Simulation summary

* disordered RuO2 layer on Ru(0001), with 3.8 OH per nm² (a model of ruthenium's native oxide) versus amorphous SiO2 with 4.1 OH per nm², initial uptake of RuO4 with no inhibitor, gas-phase precursor at a pressure of 10 Pa: transition-state theory on optB88-vdW//r²SCAN+rVV10 (no better than guessing on published processes) (remark: r2SCAN+rVV10 missed its lab check on sticking probabilities; first steps on ideal surfaces, not a film's selectivity; one patch of a glass that a learned potential made; the limits are for a further step that takes 1 s or no time; the slab has a lower form; this approach missed its lab check on selectivity; uptake on oxidised Ru may be too high) lower bound on log₁₀(r_Ru,ox/r_SiO2) for oxidized Ru at 150 °C 10.1, lower bound on log₁₀(r_Ru,ox/r_SiO2) for oxidized Ru at 250 °C 9.0, lower bound on log₁₀(r_Ru,ox/r_SiO2) for oxidized Ru at 350 °C 6.9, upper limit of log10 of the uptake rate on oxidised Ru over that on SiO2 at 150 °C 22.2, upper limit of log10 of the uptake rate on oxidised Ru over that on SiO2 at 250 °C 21.1, upper limit of log10 of the uptake rate on oxidised Ru over that on SiO2 at 350 °C 20.3